{"formula": "SiC", "sg": "P63mc", "case": "interstitial Ni at the C core of the Frank partial of vacancy type, 4H polytype, Burgers vector 1/4[0001], line along ⟨11-20⟩, fault plane (0001), lowest core structure found, one defect per 12.3 Å of line", "xc": "HSE06 on r²SCAN geometries", "remark": "the same calculation in r2SCAN missed its lab check in Si; the clean core has a lower form, which was corrected for; the core shifts or is rebuilt, so it depends on the defects' spacing", "segregation energy to the dislocation for charge state 0, sign chosen so that positive means attraction [eV]": 3.68, "segregation energy to the dislocation for charge state +1, sign chosen so that positive means attraction [eV]": 4.50}
{"formula": "Si", "sg": "Fd-3m", "case": "Ir on Si's site at the 90° Shockley partial, Burgers vector 1/6⟨112⟩, line along ⟨110⟩, glide plane (111), core structure: glide set, with the single-period reconstruction, one defect per 15.4 Å of line", "xc": "dielectric-dependent r²SCAN hybrid on r²SCAN geometries", "remark": "the same calculation in r2SCAN missed its lab check", "dislocation binding energy with the Fermi level at the middle of the band gap, positive if attractive, defect charge +1 in the bulk and -1 at the dislocation core [eV]": 1.16}